Calculated properties

r2SCAN meta-GGA predicts that an ordered In₀.₂Ga₀.₆Al₀.₂P(112̄0) slab in R3m, rhombohedral (thickness t = 3.9 Å) has a mean NN distance of 2.306 angstrom, a z_max − z_min of the slab's atomic positions of 2.721 angstrom and a shortest interatomic distance d_min of 2.278 angstrom.

DFT (PBEsol) predicts that a NiCoHfSi₂(100) slab in I4̄m2, tetragonal (thickness t = 3.7 Å) has a mean NN distance of 2.239 angstrom, a z_max − z_min of the slab's atomic positions of 3.021 angstrom and a shortest interatomic distance d_min of 2.188 angstrom.

DFT (PBE) predicts that the (10-10) surface of LaY in P63/mmc (9.6 Å film) has a mean NN distance of 3.576 angstrom, a z_max − z_min of the slab's atomic positions of 8.149 angstrom and a shortest interatomic distance d_min of 3.571 angstrom.

r2SCAN meta-GGA predicts that a sheet of Bi3Sb2AsSe3Te6 has a mean NN distance of 2.912 angstrom, a height difference Δz between the highest and lowest atoms of 7.397 angstrom, a unit cell dimension a of 4.225 angstrom, a cell parameter along the b axis of 22.04 angstrom, a mean interatomic distance between antimony and its 3 nearest neighbouring atoms of 2.980 angstrom and a mean interatomic distance between arsenic and its 3 nearest neighbouring atoms of 2.625 angstrom.

DFT (PBE) gives a SnGe₂STe₂(010) slab in Cm, monoclinic (thickness t = 8.4 Å) a mean NN distance of 2.662 angstrom, a z_max − z_min of the slab's atomic positions of 6.590 angstrom and a shortest interatomic distance d_min of 2.374 angstrom.

DFT (PBEsol) gives a TiGeSi(010) slab in C2/c, monoclinic (thickness t = 4.2 Å) a mean NN distance of 2.527 angstrom, a z_max − z_min of the slab's atomic positions of 3.318 angstrom and a shortest interatomic distance d_min of 2.474 angstrom.

DFT (PBEsol) gives a ZnO(101̄0) slab (thickness t = 8.4 Å) a mean NN distance of 1.902 angstrom, a z_max − z_min of the slab's atomic positions of 6.596 angstrom and a shortest interatomic distance d_min of 1.846 angstrom.

DFT (PBE) gives the (11-20) surface of InAlBAs3 in P3m1 (5.9 Å film) a mean NN distance of 2.280 angstrom, a z_max − z_min of the slab's atomic positions of 4.987 angstrom and a shortest interatomic distance d_min of 1.794 angstrom.